First-principles data

## reaction Hf(CH3NCH2)(N(CH3)2)2(Cp)* → Hf(N(CH3)2)2(Cp)* + CH3NCH2* on Hf/N-terminated HfN(100)
RPBE//rev-vdW-DF2 results
remark: this method puts whole depositions too far uphill
ΔE of reaction with adsorbates at infinite separation: -0.28 eV

## decomposition of adsorbed CH$_{2}$CCHC(CH)O to adsorbed CH$_{2}$CCHCO and adsorbed CH on Al/Ru-terminated RuAl(110)
rev-vdW-DF2 results
remark: not checked against measurements
ΔE of reaction with adsorbates at infinite separation: -0.32 eV

## (111) surface of germanium with every outermost atom terminated by a single hydrogen atom, etch step (*Ge)GeF3 + HF(g) + H2O(g) → *GeH + GeF4(g) + H2O(g) (HF breaking the last Ge-Ge back bond, with H2O as the proton's relay; once the site has reacted with 2 HF), A$_{cell}$ = 1.25 nm²
rev-vdW-DF2//r2SCAN+rVV10 results
remark: not checked against measurements; may include the relief of strain in an etched pit; other bonds change too
energy change on forming the adsorbed products from the separated reactants: 0.35 eV

## Ta(CH$_{3}$O)$_{2}$* + NH$_{2}$* formation from Ta(CH$_{3}$O)$_{2}$(NH$_{2}$)* on the (10-11) plane of ε-TaN with a terminating N layer
optB88-vdW//rev-vdW-DF2 results
remark: this method puts whole depositions too far uphill
ΔE of reaction with adsorbates at infinite separation: -0.47 eV

## reaction Al(CH3CH(CH2)CH3)Cl* → AlCl* + CH3CH(CH2)CH3* on Al/Cu-terminated θ-CuAl2(101)
optB88-vdW//rev-vdW-DF2 results
remark: this method puts whole depositions too far uphill
ΔE of reaction with adsorbates at infinite separation: 0.17 eV

## β-phase Si$_{3}$N$_{4}$(0001) with surface group densities of 6.0 nm⁻² (NH$_{2}$) and 6.0 nm⁻² (NH), reaction N-H* + VCl4 → N-VCl3* + HCl (first ligand exchange), in-plane supercell area 1.50 nm²
rev-vdW-DF2//r2SCAN+rVV10 results
remark: not checked against measurements; other bonds change too
reaction energy ΔE, separated reactants → separated products: -0.22 eV
pre-desorption reaction energy, from separated reactants to adsorbed products: -0.99 eV
energy of desorption of the gaseous product: 0.77 eV

## GeS$_{2}$ glass, reaction Ge-S + HCl → Ge-Cl + H-S of one molecule with one Ge-S bond, single 2.35 Å bond picked for low TS energy, attacked Ge 2-fold coordinated by S, leaving S 2-fold coordinated by Ge, bond angle at that S 83°
PBE0-D3(BJ) on r2SCAN+rVV10 geometries results
remark: the same calculation in r2SCAN+rVV10 missed its lab check on reaction energies; a learned potential made the glass; the attacked bond doesn't fully break
E(product) − E(empty glass) − E(free molecule): -0.73 eV

## surface reaction HCl* + O* → OH* + Cl* on the Ni(111) surface
optB88-vdW//rev-vdW-DF2 results
remark: not checked against measurements
ΔE of reaction with adsorbates at infinite separation: -1.44 eV